Calculated properties

carbon bisulfide [Cmce], +1.5% biaxial strain in the (010) plane
functional: rVV10
mean atomic volume: 25 Å3/atom

CdPb$_{2}$S$_{5}$Sn$_{2}$ [R3m]
functional: DFT-PBEsol
mean atomic volume: 24 Å3/atom

Ca$_{2}$NbO$_{4}$ [I4/mmm]
functional: MACE-MPA-0 (machine-learned potential)
mean atomic volume: 14 Å3/atom

Cu$_{2}$GaTe$_{4}$Zn [I-4], +0.5% uniaxial strain along [100]
functional: DFT-PBEsol
mean atomic volume: 26 Å3/atom